Rh(111) with no preadsorbed species, loss peak (mostly the umbrella of CH3 bonded to two Rh) in the infrared difference spectrum (after less before, reacting groups only, field normal to the surface, 20 cm-1 line width) of the step Me* + H* → CH4 (earlier: CH4 dissociates at a bond to H), 1.0 nm² surface cell; r2SCAN+rVV10 (remark: such values missed their lab check in r2SCAN+rVV10; the product may have lower forms); ω_harm 1288 cm^-1
a-Si3N4 with 4.3 NH2 sites/nm² and 4.3 NH sites/nm², band of the rock of CH3 bonded to Si (the highest in wavenumber of 4 such; 3 modes per cell) at the reacting site after the step N-H* + SiMe3(NMe2) → N-SiMe3* + HNMe2, 1.2 nm² surface cell; r2SCAN+rVV10 (remark: such values missed their lab check in r2SCAN+rVV10; one small patch, and a learned potential made the glass; the product may have lower forms); intensity-weighted ⟨ν̃_harm⟩ 856 cm^-1